Calculated properties

Y16CuZn7S32 (P-43m) by r²SCANh (remark: the magnetic order is undecided) -> maximum local magnetic moment 0.53 Bohr magnetons, volume magnetization μ_0M 0.01 T
Ag7Pd(211) surface (Fm-3m) by r²SCAN+rVV10 -> surface energy 1.4 J/m²
O5Sr3Ti (I4/mcm) by r²SCAN -> theoretical density 4.77 g cm⁻³, decomposition energy ΔE_d (compound minus competing phases) 64 meV/atom, crystal binding energy relative to isolated atoms 5.90 eV atom⁻¹
BrN2Nd3Se (Pnma) by HSE06 (remark: 4f levels left out) -> calculated E_g (direct) 1.91 eV, calculated band-gap energy (incl. SOC) 1.91 eV
pyrophanite (MnTiO3) (R-3), (0001) surface, on: anion, u: Ti 3.0 by r²SCAN+U with 3 eV on Ti -> anion-site hydrogen adsorption energy ΔE_ads 0.56 eV
Sn3WO6 (C2/c), interstitial H by the study of a defect (r²SCAN+rVV10, against HSE06's band edges, with one trapped carrier's self-interaction removed) -> E_form (mid-gap Fermi level, growth conditions favoring the defect) 1.00 eV
AgCuF3 (P21/c) by r²SCAN+U+rVV10 -> maximum local magnetic moment 0.79 Bohr magnetons, volume magnetization μ_0M 0.00 T, lowest energy among non-FM spin configurations, referenced to FM -16 meV per magnetic atom
zircon-type O4SiZr by DD-r²SCANH with spin-orbit coupling -> smallest vertical gap relative to the band gap E_g, both from DD-r2SCANH 0.29 eV
Ga2Se6Zn3 (P3m1) by r²SCAN+rVV10 -> shear modulus 21 GPa, Young's modulus 57 GPa
BC4N4Tl (I41/a) by r²SCAN -> bulk modulus 13 GPa
pseudowollastonite-type O3SiSr(10-1) surface, atoms: as cut by r²SCAN+rVV10 -> E_vac − E_VBM (semilocal DFT) 7.63 eV, χ (semilocal DFT) 2.38 eV
Ba3SrTa2O9 (P63/m) by r²SCAN -> theoretical density 6.74 g cm⁻³, decomposition energy ΔE_d (compound minus competing phases) -20 meV/atom, crystal binding energy relative to isolated atoms 6.57 eV atom⁻¹
V7Ga (I4/mmm) by r²SCAN -> theoretical density 6.47 g cm⁻³, decomposition energy ΔE_d (compound minus competing phases) 40 meV/atom, crystal binding energy relative to isolated atoms 4.55 eV atom⁻¹, density of states at the Fermi energy 0.78 per eV per atom
Al2CaS4 (P-3m1) by r²SCAN+rVV10 -> E_form -1.5 eV atom⁻¹
AsBeGeP (Cc), boron incorporated on the arsenic sublattice (B_As) by the study of a defect (r²SCAN, against HSE06's band edges) -> E_form (mid-gap Fermi level, growth conditions favoring the defect) 2.50 eV
Ge4Ni4Sr3 (Immm) by r²SCAN -> r2SCAN-calculated oxygen adsorption energy ΔE_O -1.35 eV
CO3Zr8 (C2/m), boron interstitial defect (B_i) by r²SCAN -> interstitial boron binding energy 0.95 eV, relaxation volume Ω_rel of an interstitial boron atom 4.9 Å^3, Δμ_tot of the cell upon incorporation of a single B atom 0.00 Bohr magnetons
Ba2O4V(012) surface (P21/c) by r²SCAN+U+rVV10 -> surface energy 0.8 J/m²
Ag4Nd3Sn4 (Immm) by r²SCAN -> shear modulus 43 GPa, Young's modulus 108 GPa
GaS6Y3(110) surface (Cmc21) by r²SCAN -> surface energy 0.6 J/m²
Ca4O9Sb2 (P-3c1) by DD-RSH-CAM with spin-orbit coupling -> calculated minimum direct energy gap less the fundamental gap with the dielectric-dependent range-separated hybrid DD-RSH-CAM 0.04 eV
Ba2ZnUO6 (Fm-3m) by r²SCAN+rVV10 -> shear modulus 54 GPa, Young's modulus 141 GPa
Fe2NTa4(100) surface (Fd-3m) by r²SCAN -> surface energy 3.3 J/m²
Ti2WSi2 (P4/mbm), (111) surface by PBEsol -> WF 4.4 eV